Simulation summary

1. N on O's site in amorphous InGaZnO4 (cooled at 270 K/ps), at an O site originally bonded to Ga at 1.87 Å, Zn at 2.03 Å, Zn at 2.05 Å, In at 2.26 Å: r2SCAN meta-GGA (remark: a learned potential made the glass; not checked against measurements, and a related check on crystals missed; a single hole may be bound too weakly; one site in one model) transition level below conduction band (+1/0) 0.62 eV, transition level below conduction band (0/-1) 1.17 eV, transition level above valence band (+1/0) 0.79 eV, transition level above valence band (0/-1) 0.24 eV